Relaxed structures from a DFT study of interstitial O at the Ga core of the Frank partial of vacancy type in GaAs (F-43m)

They can include metastable forms and reference structures, such as a clean host or a free molecule. Learned potentials proposed many of the starting structures, and made any amorphous part.

The defect in the dipole's cell (As308Ga308O, charge -2), relaxed in r2SCAN:
617
Lattice="21.3215 -21.2769 -1.8854 20.0624 21.2769 1.9412 0 0 16.0337" pbc="T T T"
As 23.968 -11.868 0.05
Ga 26.287 -11.025 0.028
As 26.294 -8.569 0.03
Ga 28.541 -7.582 0.003
As 33.082 -7.497 0.023
Ga 7.861 -6.636 0.044
Ga 35.268 -6.273 0.047
As 28.485 -5.176 -0.005
Ga 24.025 -4.513 0.036
As 7.91 -4.166 0.032
Ga 30.558 -3.919 0.012
Ga 10.274 -3.613 -0.031
Ga 3.347 -2.952 0.031
As 24.175 -2.084 0.026
Ga 26.499 -1.249 0.011
As 3.494 -0.467 0.042
As 37.725 -0.357 0.038
As 19.098 -18.34 0.092
Ga 21.481 -17.577 0.094
As 21.579 -15.113 0.073
Ga 23.935 -14.33 0.06
Ga 16.938 -14.094 0.077
As 17.002 -11.627 0.07
Ga 19.346 -10.939 0.065
Ga 12.425 -10.398 0.078
As 19.384 -8.49 0.062
As 12.442 -7.942 0.09
Ga 21.708 -7.74 0.052
Ga 14.812 -7.386 0.059
As 21.722 -5.296 0.052
As 14.846 -4.955 0.062
Ga 17.194 -4.327 0.068
As 35.271 -3.75 0.054
Ga 37.623 -2.856 0.053
As 17.252 -1.909 0.094
Ga 19.572 -1.176 0.076
Ga 12.699 -0.594 0.096
Ga 14.956 2.111 0.218
Ga 30.131 -1.638 0.53
As 12.599 1.736 0.87
Ga 9.472 7.571 1.788
As 7.356 6.188 1.939
As 14.095 7.644 1.923
As 9.531 10.025 1.878
Ga 11.696 11.31 1.903
Ga 27.455 -14.281 2.035
As 27.471 -11.781 2.04
Ga 29.681 -10.609 2.014
As 29.754 -8.154 2.031
Ga 25.157 -7.746 2.039
Ga 31.917 -6.832 2.04
As 25.16 -5.298 2.041
Ga 27.423 -4.355 2.025
As 31.89 -4.392 2.04
As 4.5 -3.83 2.032
Ga 6.889 -3.161 2.034
Ga 34.013 -2.951 2.047
As 27.77 -1.943 2.029
Ga 23.053 -1.26 2.046
O 31.251 -1.34 2.031
As 7.169 -0.647 2.023
As 34.169 -0.329 2.042
Ga 4.809 0.323 2.021
Ga 31.823 0.612 2.031
As 23.002 1.173 2.044
Ga 25.318 1.939 2.032
As 4.964 2.824 2.01
As 32.145 3.37 2.022
Ga 7.371 3.614 2.017
Ga 34.476 4.037 2.024
As 25.309 4.351 2.023
As 18.542 4.52 2.043
Ga 27.657 4.918 2.021
Ga 20.833 5.298 2.026
As 34.651 6.527 2.013
As 27.726 7.36 2.005
As 20.847 7.74 1.993
Ga 30.107 7.865 2.008
Ga 23.164 8.474 1.997
Ga 16.338 8.579 1.963
As 30.119 10.326 1.999
As 23.187 10.921 1.983
As 16.307 11.02 1.95
Ga 25.525 11.606 1.989
Ga 18.61 11.865 1.964
As 25.558 14.056 1.978
As 18.634 14.321 1.956
Ga 20.972 15.105 1.966
As 21.04 17.566 1.96
As 22.674 -18.404 2.102
Ga 17.921 -17.488 2.094
As 25.114 -15.143 2.067
As 18.06 -15.007 2.08
Ga 20.417 -14.272 2.078
As 20.479 -11.807 2.068
As 13.544 -11.328 2.071
Ga 22.815 -11.034 2.056
Ga 15.896 -10.71 2.073
As 22.846 -8.576 2.053
As 15.923 -8.259 2.074
As 8.954 -7.562 2.055
Ga 18.272 -7.616 2.067
Ga 11.304 -6.96 2.064
As 18.301 -5.18 2.071
As 11.32 -4.475 2.07
Ga 20.619 -4.446 2.059
Ga 13.73 -4.113 2.066
As 20.724 -2.012 2.061
As 13.705 -1.718 2.075
Ga 16.085 -1.079 2.08
Ga 38.946 0.453 2.052
As 16.258 1.312 2.092
Ga 18.527 2.09 2.062
Ga 13.996 5.253 2.127
As 11.57 4.742 2.535
As 12.743 1.497 3.385
Ga 30.134 -1.636 3.534
As 10.849 6.878 3.662
Ga 12.9 8.268 3.905
As 12.894 10.695 3.924
As 15.145 14.242 3.944
As 17.495 17.599 3.949
As 19.968 20.878 3.949
Ga 26.275 -11.024 4.045
As 26.286 -8.566 4.049
As 12.444 -7.931 4.045
Ga 28.517 -7.548 4.031
As 35.272 -3.751 4.045
Ga 3.347 -2.956 4.028
Ga 19.572 -1.17 4.047
As 3.5 -0.471 4
Ga 1.159 0.399 3.996
Ga 35.379 0.523 4.043
Ga 21.871 2.011 4.045
Ga 15.042 2.106 4.026
As 8.551 2.618 4.045
As 35.608 3.061 4.026
Ga 3.742 3.657 3.996
As 21.92 4.448 4.036
Ga 31.155 4.464 3.986
Ga 24.232 5.181 4.044
Ga 17.435 5.342 4.044
As 31.206 6.937 4.018
Ga 33.566 7.486 4.015
As 24.274 7.617 4.001
As 17.44 7.775 3.986
Ga 26.614 8.275 3.986
Ga 19.736 8.584 3.997
As 26.639 10.712 3.987
As 19.747 11.033 3.975
Ga 29.013 11.253 4
Ga 15.129 11.766 3.953
Ga 22.074 11.796 3.982
As 22.117 14.254 3.972
Ga 24.469 14.972 3.983
Ga 17.458 15.129 3.957
Ga 19.861 18.4 3.958
As 19.102 -18.343 4.101
Ga 21.485 -17.58 4.107
As 21.577 -15.116 4.085
Ga 23.932 -14.334 4.075
Ga 16.94 -14.099 4.081
As 23.961 -11.87 4.063
As 17.001 -11.633 4.075
Ga 19.346 -10.942 4.072
Ga 12.432 -10.387 4.059
As 19.384 -8.492 4.069
Ga 21.709 -7.742 4.06
As 33.087 -7.511 4.051
Ga 14.81 -7.367 4.084
Ga 7.853 -6.631 4.058
Ga 35.27 -6.275 4.062
As 21.724 -5.298 4.061
As 28.471 -5.151 4.064
As 14.837 -4.93 4.093
Ga 24.029 -4.515 4.052
Ga 17.19 -4.324 4.074
As 7.895 -4.158 4.062
Ga 30.555 -3.915 4.062
Ga 37.623 -2.855 4.065
As 24.176 -2.087 4.063
As 17.252 -1.906 4.061
Ga 26.503 -1.256 4.055
Ga 12.703 -0.787 4.132
As 37.724 -0.356 4.065
Ga 8.243 0.117 4.147
As 30.531 0.646 4.131
As 26.392 1.132 4.056
As 19.566 1.261 4.089
As 28.75 4.138 4.053
As 15.173 4.498 4.087
Ga 10.263 -3.638 4.175
Ga 11.027 3.091 4.25
As 10.347 -1.219 4.814
Ga 28.566 1.863 4.85
Ga 9.556 7.333 5.785
As 9.595 9.875 5.829
As 7.344 6.151 5.901
As 13.996 7.512 5.939
Ga 11.697 11.288 5.935
Ga 27.49 -14.303 6.047
As 27.487 -11.798 6.036
Ga 29.716 -10.66 5.955
As 29.773 -8.188 6.003
Ga 31.906 -6.799 6.04
As 4.465 -3.845 6.041
Ga 22.984 -1.266 6.044
As 34.119 -0.334 6.046
Ga 4.662 0.343 6.03
As 4.948 2.825 5.999
As 32.16 3.453 6.04
Ga 7.371 3.606 6.017
Ga 34.529 4.031 6.037
As 25.348 4.331 6.031
Ga 27.676 5.069 6.028
Ga 20.813 5.289 6.039
As 34.649 6.522 6.024
As 27.706 7.469 6.016
As 20.858 7.733 5.997
Ga 30.105 7.885 6.01
Ga 16.251 8.51 5.981
Ga 23.171 8.479 6.001
As 30.127 10.342 6.008
As 23.187 10.923 5.988
As 16.283 10.972 5.962
Ga 25.53 11.589 5.995
Ga 18.59 11.841 5.975
As 25.557 14.043 5.989
As 18.624 14.305 5.963
Ga 20.964 15.096 5.972
As 21.038 17.56 5.962
As 22.688 -18.403 6.114
Ga 17.926 -17.494 6.103
As 25.133 -15.144 6.075
As 18.053 -15.011 6.09
Ga 20.411 -14.276 6.086
As 20.472 -11.812 6.078
As 13.531 -11.312 6.078
Ga 22.806 -11.039 6.067
Ga 15.892 -10.728 6.079
As 22.835 -8.584 6.066
As 15.92 -8.282 6.076
Ga 25.144 -7.755 6.056
As 8.967 -7.566 6.06
Ga 18.265 -7.626 6.074
Ga 11.353 -7.087 6.076
As 25.135 -5.312 6.067
As 18.289 -5.192 6.075
As 11.405 -4.659 6.083
Ga 20.605 -4.457 6.063
Ga 27.388 -4.368 6.095
As 31.894 -4.304 6.059
Ga 13.741 -4.01 6.098
Ga 6.831 -3.162 6.064
Ga 34.062 -2.967 6.05
As 20.663 -2.024 6.06
As 13.851 -1.566 6.137
Ga 16.201 -1.036 6.078
As 6.921 -0.631 6.084
Ga 38.965 0.45 6.064
Ga 31.94 0.924 6.082
As 22.938 1.164 6.052
As 16.056 1.366 6.13
Ga 25.226 1.894 6.051
Ga 18.39 2.105 6.074
As 18.51 4.532 6.067
Ga 13.901 5.066 6.074
As 27.649 -1.958 6.158
As 12.107 3.426 6.385
As 10.38 -1.182 7.34
Ga 28.572 1.83 7.313
As 10.702 6.858 7.841
Ga 29.516 -1.7 7.919
Ga 12.837 8.184 7.941
As 12.883 10.639 7.943
Ga 26.286 -11.032 8.046
Ga 28.545 -7.61 8.028
As 7.911 -4.164 8.048
Ga 10.275 -3.612 7.984
Ga 3.349 -2.953 8.047
Ga 8.332 0.213 7.962
Ga 1.161 0.4 8.037
As 30.511 0.501 8.04
As 19.559 1.257 8.049
As 8.582 2.825 8.044
As 35.613 3.04 8.041
Ga 3.763 3.657 8.005
As 28.727 4.134 8.024
As 21.922 4.45 8.038
Ga 31.119 4.486 8.025
Ga 24.23 5.188 8.013
As 31.201 6.948 8.022
Ga 33.563 7.495 8.023
As 24.267 7.622 8.012
As 17.449 7.773 7.981
Ga 26.605 8.283 8.033
Ga 19.743 8.58 7.991
As 26.633 10.716 8.012
As 19.749 11.029 7.98
Ga 29.006 11.254 8.008
Ga 15.113 11.748 7.96
Ga 22.072 11.792 7.99
As 15.144 14.232 7.954
As 22.108 14.247 7.98
Ga 24.456 14.962 7.986
Ga 17.46 15.124 7.965
As 17.502 17.596 7.955
Ga 19.872 18.401 7.966
As 20 20.88 7.96
As 19.103 -18.344 8.108
Ga 21.486 -17.579 8.11
As 21.578 -15.115 8.089
Ga 23.934 -14.333 8.077
Ga 16.934 -14.106 8.094
As 23.966 -11.871 8.067
As 16.993 -11.639 8.087
Ga 19.338 -10.951 8.082
Ga 12.424 -10.4 8.094
As 26.293 -8.578 8.051
As 19.371 -8.502 8.08
As 12.44 -7.944 8.106
Ga 21.693 -7.754 8.071
As 33.077 -7.474 8.054
Ga 14.808 -7.389 8.075
Ga 7.861 -6.635 8.06
Ga 35.274 -6.268 8.068
As 21.693 -5.313 8.073
As 28.531 -5.211 8.053
As 14.84 -4.958 8.076
Ga 23.991 -4.535 8.068
Ga 17.187 -4.33 8.08
Ga 30.568 -3.852 8.059
As 35.281 -3.741 8.066
Ga 37.634 -2.855 8.072
As 24.031 -2.106 8.084
As 17.232 -1.912 8.097
Ga 26.306 -1.285 8.071
Ga 19.544 -1.174 8.07
Ga 12.703 -0.595 8.11
As 3.497 -0.468 8.061
As 37.709 -0.357 8.067
Ga 35.347 0.502 8.059
As 26.364 1.115 8.055
Ga 21.858 2.014 8.053
As 15.115 4.512 8.117
Ga 17.391 5.343 8.078
Ga 14.957 2.109 8.231
Ga 10.729 4.357 8.158
As 12.6 1.735 8.886
Ga 9.473 7.569 9.802
As 14.1 7.638 9.943
As 9.533 10.023 9.889
Ga 11.692 11.322 9.932
Ga 29.691 -10.625 10.031
As 29.768 -8.171 10.047
Ga 27.42 -4.364 10.042
As 4.502 -3.83 10.05
As 27.729 -1.942 10.047
As 7.173 -0.648 10.04
Ga 4.813 0.322 10.038
Ga 31.834 0.969 10.048
Ga 25.282 1.952 10.05
As 4.966 2.823 10.027
As 32.143 3.463 10.039
Ga 7.372 3.613 10.034
Ga 34.526 4.02 10.041
As 25.294 4.362 10.04
Ga 27.639 4.943 10.037
Ga 20.83 5.3 10.042
As 7.357 6.187 9.954
As 34.64 6.513 10.03
As 27.715 7.377 10.022
As 20.845 7.741 10.009
Ga 30.096 7.874 10.025
Ga 23.16 8.478 10.013
Ga 16.342 8.575 9.981
As 30.117 10.332 10.016
As 23.186 10.924 9.999
As 16.311 11.017 9.968
Ga 25.523 11.611 10.005
Ga 18.614 11.862 9.982
As 25.558 14.059 9.994
As 18.637 14.318 9.972
Ga 20.975 15.104 9.983
As 21.042 17.564 9.976
As 22.676 -18.405 10.12
Ga 17.928 -17.495 10.11
As 25.114 -15.144 10.084
As 18.056 -15.013 10.098
Ga 20.415 -14.277 10.094
Ga 27.456 -14.284 10.051
As 20.475 -11.813 10.085
As 27.473 -11.786 10.056
As 13.539 -11.335 10.087
Ga 22.811 -11.04 10.073
Ga 15.89 -10.717 10.091
As 22.84 -8.584 10.07
As 15.913 -8.267 10.091
Ga 25.151 -7.754 10.056
As 8.953 -7.56 10.072
Ga 18.26 -7.625 10.084
Ga 11.304 -6.959 10.081
Ga 31.901 -6.785 10.057
As 25.154 -5.307 10.058
As 18.279 -5.19 10.088
As 11.319 -4.475 10.086
Ga 20.591 -4.456 10.076
As 31.895 -4.282 10.056
Ga 13.729 -4.114 10.083
Ga 6.89 -3.161 10.051
Ga 34.052 -2.943 10.064
As 20.629 -2.019 10.078
As 13.703 -1.719 10.091
Ga 22.918 -1.245 10.064
Ga 16.083 -1.081 10.097
As 34.054 -0.313 10.058
Ga 38.945 0.451 10.069
As 22.966 1.184 10.061
As 16.255 1.31 10.108
Ga 18.522 2.089 10.078
As 18.54 4.519 10.06
Ga 13.999 5.247 10.146
As 11.571 4.741 10.551
As 12.744 1.496 11.402
As 10.849 6.878 11.678
Ga 12.902 8.266 11.922
As 12.898 10.694 11.941
Ga 28.521 -7.578 12.039
As 28.518 -5.189 12.038
Ga 30.567 -3.849 12.049
Ga 3.349 -2.956 12.046
As 24.032 -2.107 12.04
Ga 26.309 -1.291 12.034
As 3.502 -0.472 12.016
Ga 1.163 0.398 12.011
As 26.364 1.11 12.042
Ga 15.043 2.101 12.046
As 35.613 3.043 12.048
Ga 3.743 3.656 12.013
As 28.727 4.127 12.05
Ga 31.118 4.484 12.05
As 31.2 6.945 12.031
Ga 33.565 7.479 12.038
As 24.269 7.623 12.02
As 17.443 7.772 12.004
Ga 26.607 8.286 12.006
Ga 19.738 8.582 12.016
As 26.636 10.72 12.004
As 19.75 11.031 11.993
Ga 29.012 11.256 12.019
Ga 15.133 11.765 11.969
Ga 22.075 11.796 12.001
As 15.15 14.243 11.96
As 22.119 14.254 11.99
Ga 24.47 14.973 12.001
Ga 17.465 15.126 11.973
As 17.502 17.596 11.965
Ga 19.867 18.399 11.975
As 19.968 20.877 11.966
As 19.101 -18.343 12.12
Ga 21.484 -17.582 12.123
As 21.576 -15.117 12.102
Ga 23.931 -14.337 12.091
Ga 16.938 -14.103 12.1
As 23.959 -11.873 12.08
As 16.997 -11.637 12.092
Ga 26.274 -11.031 12.061
Ga 19.341 -10.948 12.089
Ga 12.43 -10.389 12.077
As 26.284 -8.575 12.061
As 19.374 -8.5 12.086
As 12.442 -7.933 12.062
Ga 21.697 -7.754 12.075
As 33.081 -7.487 12.054
Ga 14.807 -7.369 12.102
Ga 7.854 -6.631 12.077
Ga 35.275 -6.27 12.074
As 21.698 -5.314 12.074
As 14.831 -4.932 12.112
Ga 23.996 -4.536 12.055
Ga 17.183 -4.326 12.096
As 7.896 -4.157 12.08
As 35.281 -3.742 12.067
Ga 37.633 -2.854 12.08
As 17.232 -1.908 12.091
Ga 19.544 -1.168 12.086
As 37.707 -0.356 12.07
As 30.512 0.501 12.057
Ga 35.346 0.504 12.058
As 19.553 1.263 12.111
Ga 21.854 2.017 12.069
As 8.551 2.617 12.062
As 15.176 4.492 12.105
As 21.914 4.453 12.056
Ga 24.225 5.189 12.062
Ga 17.437 5.339 12.064
Ga 10.264 -3.637 12.193
Ga 29.516 -1.698 12.18
Ga 12.707 -0.787 12.152
Ga 8.245 0.117 12.165
Ga 11.027 3.091 12.266
As 10.349 -1.218 12.834
Ga 28.571 1.828 12.779
Ga 9.558 7.329 13.804
As 27.653 -1.956 13.949
As 7.345 6.15 13.918
As 9.598 9.872 13.85
Ga 11.692 11.3 13.939
Ga 29.717 -10.66 13.977
As 29.773 -8.189 14.021
Ga 27.39 -4.366 14.013
As 31.894 -4.305 14.048
Ga 4.662 0.343 14.047
Ga 31.938 0.923 14.018
Ga 25.225 1.894 14.044
As 4.947 2.825 14.017
As 32.158 3.452 14.04
Ga 7.371 3.605 14.035
As 25.347 4.332 14.043
Ga 27.675 5.069 14.04
As 34.647 6.519 14.045
As 13.999 7.507 13.953
As 27.706 7.469 14.025
As 20.859 7.733 14.018
Ga 30.105 7.884 14.038
Ga 16.252 8.508 13.997
Ga 23.172 8.479 14.023
As 30.126 10.341 14.024
As 23.187 10.923 14.008
As 16.286 10.971 13.978
Ga 25.53 11.589 14.016
Ga 18.592 11.84 13.992
As 25.558 14.044 14.009
As 18.627 14.303 13.981
Ga 20.967 15.096 13.99
As 21.041 17.559 13.98
As 22.685 -18.403 14.132
Ga 17.918 -17.489 14.12
As 25.132 -15.144 14.092
As 18.055 -15.007 14.108
Ga 20.412 -14.274 14.103
Ga 27.49 -14.303 14.065
As 20.473 -11.81 14.094
As 27.487 -11.798 14.053
As 13.532 -11.308 14.094
Ga 22.807 -11.037 14.084
Ga 15.893 -10.725 14.097
As 22.836 -8.582 14.079
As 15.922 -8.28 14.094
Ga 25.145 -7.754 14.064
As 8.967 -7.569 14.078
Ga 18.266 -7.624 14.092
Ga 11.353 -7.088 14.094
Ga 31.905 -6.8 14.053
As 25.136 -5.311 14.057
As 18.29 -5.19 14.095
As 11.405 -4.66 14.101
Ga 20.605 -4.456 14.084
Ga 13.741 -4.01 14.119
As 4.465 -3.845 14.059
Ga 6.831 -3.162 14.081
Ga 34.061 -2.967 14.075
As 20.663 -2.023 14.091
Ga 22.984 -1.266 14.081
Ga 16.202 -1.037 14.113
As 6.921 -0.632 14.101
As 34.118 -0.334 14.07
Ga 38.964 0.45 14.072
As 22.938 1.165 14.065
Ga 18.39 2.105 14.102
Ga 34.528 4.029 14.05
As 18.511 4.532 14.09
Ga 13.902 5.062 14.09
Ga 20.813 5.289 14.063
As 13.851 -1.566 14.163
As 16.056 1.365 14.154
As 12.106 3.425 14.402
Ga 28.566 1.866 15.242
As 10.377 -1.183 15.36
As 10.702 6.858 15.86
Ga 12.836 8.185 15.948
As 12.883 10.639 15.944
Ga 8.33 0.213 15.98
As 30.527 0.645 15.967
As 26.392 1.139 16.04
Ga 3.761 3.657 16.022
As 28.749 4.145 16.021
Ga 24.237 5.18 16.032
As 31.205 6.938 16.035
Ga 33.562 7.5 16.046
As 24.272 7.616 16.031
As 17.449 7.775 16
Ga 19.743 8.581 16.01
As 26.635 10.708 16.03
As 19.748 11.029 15.999
Ga 29.007 11.251 16.028
Ga 15.112 11.749 15.972
Ga 22.073 11.792 16.009
As 15.144 14.233 15.967
As 22.108 14.247 15.999
Ga 24.456 14.962 16.006
Ga 17.459 15.125 15.979
As 17.501 17.597 15.973
Ga 19.872 18.402 15.982
As 19.999 20.88 15.97
Ga 1.157 0.4 16.052
Ga 35.378 0.521 16.074
As 19.572 1.256 16.072
Ga 21.875 2.008 16.076
As 8.581 2.825 16.062
As 35.607 3.057 16.063
As 21.928 4.446 16.059
As 15.114 4.513 16.135
Ga 31.155 4.465 16.089
Ga 17.39 5.345 16.097
Ga 26.612 8.272 16.053
Ga 10.73 4.356 16.175
